Task: estimate the r2SCAN result for V9S8 in P1, triclinic.
Answer: stiffness coefficient c44 27.6 GPa, stiffness coefficient c55 62.3 GPa, stiffness coefficient c66 44.3 GPa, stiffness coefficient c14 1.2 GPa, stiffness coefficient c15 -2.8 GPa and stiffness coefficient c16 -1.3 GPa